Within r²SCAN, RbLiCl2 [Cmcm] is found to have a magnetic moment of 0.0 μB/atom.

Cr3Rb2Se4 [Cm] was studied in r²SCAN+rVV10 (remark: the magnetic order is undecided), where its magnetic moment equals 0.0 μB/atom.

NaBrCl2 [R-3m] was studied in r²SCAN, where its magnetic moment equals 0.0 μB/atom.

Tc2B2C [P63/mmc] was studied in r²SCAN, where its magnetic moment equals 0.0 μB/atom.

Tc2TiSi [Fm-3m] was studied in r²SCAN, where its magnetic moment equals 0.0 μB/atom.

Within r²SCAN+rVV10, K3Au3P2 [R-3m] is found to have a magnetic moment of 0.0 μB/atom.

Within r²SCAN, Al2AgLi [P4/mmm] is found to have a magnetic moment of 0.0 μB/atom.

Within r²SCAN, praseodymium aluminate [R-3c] (remark: 4f moments left out) is found to have a magnetic moment of 0.0 μB/atom.

Bi2Te2S [R3m] was studied in r²SCAN+rVV10, where its magnetic moment equals 0.0 μB/atom.

Within r²SCAN, LuLiO2 [P-421m] is found to have a magnetic moment of 0.0 μB/atom.

Os3Re [P63/mmc] was studied in r²SCAN, where its magnetic moment equals 0.0 μB/atom.

K3P4F3 [P2/m] was studied in r²SCAN, where its magnetic moment equals 0.0 μB/atom.

Within r²SCAN+rVV10, Cd3Sc3CN [P3m1] is found to have a magnetic moment of 0.0 μB/atom.

Within r²SCAN, Au5Ca4Ge3 [Cm] is found to have a magnetic moment of 0.0 μB/atom.

LiAlO2 [P4/nmm] was studied in r²SCAN, where its magnetic moment equals 0.0 μB/atom.

AlSrSi [P-6m2] was studied in rev-vdW-DF2, where its magnetic moment equals 0.0 μB/atom.

MgK2F4 [I4/mmm] was studied in optB86b-vdW, where its magnetic moment equals 0.0 μB/atom.

Within r²SCAN, GaAu [P213] is found to have a magnetic moment of 0.0 μB/atom.

InPd5S [P4/mmm] was studied in r²SCAN, where its magnetic moment equals 0.0 μB/atom.

Within r²SCAN+rVV10, TiTa2W [F-43m] is found to have a magnetic moment of 0.0 μB/atom.

AuZrN2 [P63/mmc] was studied in GGA-PBE, where its magnetic moment equals 0.0 μB/atom.

AgBa2TlTe4 [I-42m] was studied in r²SCAN, where its magnetic moment equals 0.0 μB/atom.

InGa5B2O12 [P21/m] was studied in r²SCAN, where its magnetic moment equals 0.0 μB/atom.

Within r²SCAN, RhMg2Sb [Fm-3m] is found to have a magnetic moment of 0.0 μB/atom.

Within r²SCAN, Cs3GaS3 [C2/m] is found to have a magnetic moment of 0.0 μB/atom.

CdPdF4 [I4/mcm] was studied in r²SCAN, where its magnetic moment equals 0.0 μB/atom.

Within r²SCAN, Pd5Th [C2/m] is found to have a magnetic moment of 0.0 μB/atom.

BiPbAu2Ca2 [P3m1] was studied in r²SCAN, where its magnetic moment equals 0.0 μB/atom.

AlTlS2 [Pnma] was studied in r²SCAN+rVV10, where its magnetic moment equals 0.0 μB/atom.

Within r²SCAN, BeAl3ZrO12B3 [R32] is found to have a magnetic moment of 0.0 μB/atom.

Within r²SCAN+rVV10, SbTeO3Br [P3m1] is found to have a magnetic moment of 0.0 μB/atom.

KP8 [P1] was studied in r²SCAN, where its magnetic moment equals 0.0 μB/atom.